Computed values

Calculations on HgAl2Se4 in Fd-3m, no. 227 with DFT (r2SCAN) yield a mass density of 5.87 g/cc, an energy relative to competing phases of 55 meV per atom and a cohesive energy of 3.31 eV/atom. When HgAl2Se4 (Fd-3m) is measured, the density is 6.06 g/cm³ (spinel, metastable high-pressure phase, X-ray density).
Calculations on PtAu in R-3m, no. 166 with DFT (r2SCAN) yield a mass density of 19.96 g/cc, an energy relative to competing phases of 24 meV per atom, a cohesive energy of 4.53 eV/atom and a DOS at the Fermi level of 0.47 per eV per atom.
With DFT (r2SCAN), we obtain for zinc-blende MgSe in F-43m, no. 216 a mass density of 3.26 g/cc, an energy relative to competing phases of 5 meV per atom and a cohesive energy of 3.59 eV/atom. As measured, MgSe (phase not stated) has a cohesive energy of 662 kJ/mol, or 3.43 eV per atom (heats of formation). As measured, MgSe (rock salt, Fm-3m) has a density of 4.21 g/cm³.
Calculations on MnNi2 in Immm, no. 71 with DFT (r2SCAN) yield a mass density of 8.38 g/cc, an energy relative to competing phases of 105 meV per atom, a cohesive energy of 4.31 eV/atom and a DOS at the Fermi level of 0.90 per eV per atom.
Calculations on InGaO3 II with r2SCAN+rVV10 yield a mass density of 6.76 g/cc, an energy relative to competing phases of -6 meV per atom and a cohesive energy of 4.88 eV/atom.
Calculations on ThCu2Si2 in I4/mmm, no. 139 with DFT (r2SCAN) yield a mass density of 8.35 g/cc, an energy relative to competing phases of -77 meV per atom, a cohesive energy of 5.21 eV/atom and a DOS at the Fermi level of 0.27 per eV per atom.
With DFT (r2SCAN), we obtain for Ti4Al3 in P6/mmm, no. 191 a mass density of 4.00 g/cc, an energy relative to competing phases of 5 meV per atom, a cohesive energy of 4.61 eV/atom and a DOS at the Fermi level of 0.51 per eV per atom.
With DFT (r2SCAN), we obtain for InZr7N8 in Fm-3m, no. 225 a mass density of 7.39 g/cc, an energy relative to competing phases of 169 meV per atom, a cohesive energy of 6.63 eV/atom and a DOS at the Fermi level of 0.35 per eV per atom.